{"compound": "W₃Te₂S₄", "space_group": "P1, triclinic", "method": "r2SCAN+rVV10", "hole effective mass mh* harmonically averaged over directions [mₑ]": 0.926, "maximum phonon frequency at Γ (simulation cell) [cm⁻¹]": 405.1, "formation energy referenced to the R3m phases of WS₂ and WTe₂ [meV atom⁻¹]": 14.29}
{"compound": "ZnPb₅Se₆", "space_group": "C2/m, monoclinic", "method": "PBEsol", "remark": "doubtful", "hole effective mass mh* harmonically averaged over directions [mₑ]": 0.266}
{"compound": "Zn₅SeTe₄", "space_group": "I4̄m2, tetragonal", "method": "PBEsol", "hole effective mass mh* harmonically averaged over directions [mₑ]": 0.193, "Hill shear modulus [GPa]": 24.80, "Young's modulus (Voigt–Reuss–Hill average) [GPa]": 64.32, "single-crystal elastic constant C11 [GPa]": 92.18, "single-crystal elastic constant C12 [GPa]": 24.86}
{"compound": "GaAl₂As₂Sb", "space_group": "Imm2, orthorhombic", "method": "PBEsol", "remark": "doubtful", "hole effective mass mh* harmonically averaged over directions [mₑ]": 0.168}